Calculated properties

compound; symmetry; case; theory; remark; result
Hf4NbC5; C2/m; neutral vacant Hf site (site 1 of 2), 30-atom simulation cell; DFT-r2SCAN; -; "average outward breathing displacement of the defect's nearest neighbours 0.124 Å; greatest distance moved by any host atom 0.128 Å"
In3P2As(100) slab; Pmn21; slab thickness = 4.2 Å; DFT-r2SCAN; -; computed direct band gap 2.083 eV
LaYAsSb; R3m; neutral La-on-Y antisite defect, pure-element reservoirs, 28-atom supercell; DFT-PBEsol; -; formation energy 0.10 eV
Ti3Fe2Al; P4/mmm; -; PBEsol+DMFT; -; "largest paramagnetic-state d-shell local moment at long times 0.272 μ_B; maximum short-time (τ = 0) d-shell moment 1.697 μ_B; effective mass enhancement 1.343"
Sn6GeO8; P63mc; neutral vacant O site (site 4 of 4), pure-element reservoirs, 30-atom supercell; DFT (LDA); doubtful: it includes the strain energy of another functional's geometry; formation energy 3.81 eV
Nb7Au; P4/mmm; Ti-for-Nb substitution (site 3 of 3), 1 in every 28 substituted; DFT-r2SCAN; -; "lattice parameter along the a axis 6.523 Å; lattice constant c 3.356 Å; average distance from the dopant site to its 14 nearest neighbors 3.030 Å; per-atom volume change ΔV/V0 -0.245 %"
Cs5AgBr4(110) slab; I4/mmm; slab thickness = 10.8 Å; DFT-r2SCAN; -; "average nearest-neighbor distance 3.640 Å; slab thickness between the outermost nuclei 7.602 Å; minimum nearest-neighbour distance 3.623 Å"
Co3Rh5Zn4B4; P1; -; PET-OMat-S (machine-learned potential); -; "VRH shear modulus G 77.57 GPa; Young's modulus (Voigt–Reuss–Hill average) 204.1 GPa; ω_max(Γ) of the simulation cell 643.5 cm⁻¹; mixing energy relative to Rh2ZnB and Co2ZnB in the Cmcm structure 26.76 meV per atom; ν (Hill average) 0.316; longitudinal acoustic velocity (polycrystalline average) 5.661 km s⁻¹"
Ta2Mo2CN; P-3m1; -; MACE-MPA-0 (machine-learned potential); -; E_form -0.36 eV atom⁻¹
HfAuAg; P4/nmm; neutral vacant Hf site, 24-atom simulation cell; DFT-r2SCAN; -; "average outward breathing displacement of the defect's nearest neighbours -0.075 Å; greatest distance moved by any host atom 0.209 Å"
RhPt4Al5(110) slab; P4/m; slab thickness = 14.3 Å; DFT-HSE06; doubtful: it includes the strain energy of another functional's geometry; γ_surf 1.76 J m⁻²
Fr2PdSe2; Immm; P-for-Se substitution, 1 in every 14 substituted; DFT-PBEsol; -; substitution energy E_sub 1.51 eV
Sn4S3SeTe4; Cm; neutral Sn vacancy (site 3 of 3), 48-atom cell; optB88-vdW; -; D(E) averaged from about 0.4 eV below to about 0.4 eV above EF 0.375 states/eV per atom
Ir3Si2(11-20) slab; P-3m1; slab thickness = 4.0 Å; r²SCAN+SOC; -; γ_surf 2.46 J m⁻²
YIrZn4; F-43m; neutral vacant Ir site, 24-atom simulation cell; DFT-PBEsol; -; max. atomic spin moment ms 0.052 μ_B
RbLiCl2(100) slab; P4/nmm; slab thickness = 9.4 Å; DFT-PBEsol; -; computed bandgap energy 4.99 eV
Co7P4; P-6m2; neutral vacant Co site (12-fold site), 33-atom host supercell, Co-rich regime; DFT-PBEsol; -; formation energy -0.36 eV
Fe3As(0001) slab; P63/mmc; slab thickness = 8.4 Å; BEEF-vdW; -; computed bandgap energy 0.00 eV
Au3Cu2Ge; P4/mmm; Pb-for-Ge substitution, 1 in every 4 substituted; DFT-r2SCAN; -; D(E) averaged from about 0.4 eV below to about 0.4 eV above EF 0.302 states/eV per atom
SrMg6La5; Immm; -; DFT-PBEsol; -; Debye temperature from elastic constants 230.7 K
NbPtAu; Cmcm; (010) surface, 14.9 Å film; DFT-PBEsol; -; γ_surf 2.77 J m⁻²
Ni4Cu3Zn; I4/mmm; Al-for-Zn substitution, 1 in every 4 substituted; DFT-r2SCAN; -; "lattice parameter along the a axis 3.970 Å; lattice constant c 11.21 Å; average distance from the dopant site to its 8 nearest neighbors 2.424 Å; per-atom volume change ΔV/V0 -0.024 %"
CrS2; R3m; -; HISS; -; electron band mass 0.74 m_e
CaNiO3(11-20) slab; R-3c; slab thickness = 5.3 Å; DFT-PBEsol; -; D(E) averaged from about 0.2 eV below to about 0.2 eV above EF 0.438 states/eV per atom